DFT results

Q: What does WC give for ordered Zr0.25Ti0.75N (C2/m) (-1.5% uniaxial strain along [001])?
A: The density of states N(E) averaged over approximately EF ± 0.2 eV is 0.404 states/eV per atom, the strain energy is 2.712 meV atom⁻¹ and the axial stress under uniaxial loading (tensile positive) is -5.835 GPa.

Q: What does GFN1-xTB (tight binding) give for ordered MoS1.5Se0.5 (Pmm2) (+2.4% biaxial strain in the (010) plane) (remark: doubtful: it relaxed to a cell whose proportions differ from the given one's by over 8%)?
A: The hole effective mass mh* harmonically averaged over directions is 1.294 m_0, the strain energy is 11.39 meV atom⁻¹ and the avg. in-plane stress (+ = tension) is 3.957 GPa.